DFT results

We ran rMGGAC on the (100) surface of SrMg2Rh2 (P4/mbm) (3.9 Å film) and found that its electronic DOS in a window of about ±0.2 eV centered on the Fermi energy is 0.347 states/eV per atom.
We ran GGA-PBEsol on rhombohedral Co3PtCu3 (#160) and found that its electronic DOS in a window of about ±0.2 eV centered on the Fermi energy is 0.985 states/eV per atom, its spin polarization near E_F is -66.81 % and its maximum site-projected spin moment is 1.715 μB.
We ran HSE12s on the (100) surface of CaMnFeGe2 (I-4m2) (7.7 Å film) and found that its electronic DOS in a window of about ±0.2 eV centered on the Fermi energy is 0.390 states/eV per atom, its spin polarization near E_F is 9.76 % and its maximum site-projected spin moment is 4.059 μB.
We ran r²SCAN+D3(BJ) on tetragonal YZr2N3(001) surface (#139) (20.9 Å thick film) and found that its electronic DOS in a window of about ±0.2 eV centered on the Fermi energy is 0.223 states/eV per atom.
When orthorhombic Ru2Co3 (#71) is calculated with r²SCAN, the electronic DOS in a window of about ±0.2 eV centered on the Fermi energy is 0.858 states/eV per atom, the spin polarization near E_F is -42.48 % and the maximum site-projected spin moment is 1.995 μB.
We ran GGA-PBEsol on trigonal BaSrZn2Sn2 (#164) and found that its electronic DOS in a window of about ±0.2 eV centered on the Fermi energy is 0.253 states/eV per atom, its polycrystalline shear modulus in the Voigt-Reuss-Hill approximation is 29.46 GPa, its Young's modulus (Voigt–Reuss–Hill average) is 71.29 GPa, its elastic tensor component C11 is 101.6 GPa, its elastic tensor component C12 is 22.46 GPa and its elastic tensor component C13 is 25.60 GPa.
We ran GGA-PBEsol on a (100) film of Ti2Pd2Ag (about 15 Å thick (on the ordered crystal's own axes), with Au for the outermost Pd) and found that its electronic DOS in a window of about ±0.2 eV centered on the Fermi energy is 1.082 states/eV per atom, its spin polarization near E_F is 8.04 % and its maximum site-projected spin moment is 0.793 μB.
We ran r²SCAN+SOC on tetragonal CuAuSn(100) surface (#139) (6.1 Å thick film) (remark: doubtful) and found that its electronic DOS in a window of about ±0.2 eV centered on the Fermi energy is 0.355 states/eV per atom.
When tetragonal V4MoIr5(101) surface (#123) (10.8 Å thick film) is calculated with SCAN+rVV10, the electronic DOS in a window of about ±0.2 eV centered on the Fermi energy is 0.849 states/eV per atom.
We ran optB88-vdW on tetragonal CaY4Rh5(101) surface (#123) (10.0 Å thick film) and found that its electronic DOS in a window of about ±0.2 eV centered on the Fermi energy is 0.577 states/eV per atom.
When rhombohedral CaAu2Al (#166) is calculated with rev-vdW-DF2, the electronic DOS in a window of about ±0.2 eV centered on the Fermi energy is 0.447 states/eV per atom and the average Fermi velocity is 7.916 10⁵ m/s.
We ran r²SCAN on orthorhombic ZrNiGe(001) surface (#62) (7.3 Å thick film) and found that its electronic DOS in a window of about ±0.2 eV centered on the Fermi energy is 0.766 states/eV per atom.
When the (100) surface of Pd3Ni (I4/mmm) (3.8 Å film) is calculated with MS1, the electronic DOS in a window of about ±0.2 eV centered on the Fermi energy is 1.057 states/eV per atom, the spin polarization near E_F is -56.15 % and the maximum site-projected spin moment is 1.249 μB.
We ran GGA-PBEsol on hexagonal Hf4GaSnN2 (#187) and found that its electronic DOS in a window of about ±0.2 eV centered on the Fermi energy is 0.386 states/eV per atom, its polycrystalline shear modulus in the Voigt-Reuss-Hill approximation is 95.65 GPa, its Young's modulus (Voigt–Reuss–Hill average) is 240.8 GPa, its elastic tensor component C11 is 281.2 GPa, its elastic tensor component C12 is 94.12 GPa and its elastic tensor component C13 is 119.7 GPa.
We ran HSE on the (110) surface of FeRhPdZn (F-43m) (8.4 Å film) and found that its electronic DOS in a window of about ±0.2 eV centered on the Fermi energy is 0.193 states/eV per atom and its maximum site-projected spin moment is 3.704 μB.
We ran r²SCAN on hexagonal Ti6GeSi2(10-10) surface (#189) (5.9 Å thick film) and found that its electronic DOS in a window of about ±0.2 eV centered on the Fermi energy is 1.452 states/eV per atom.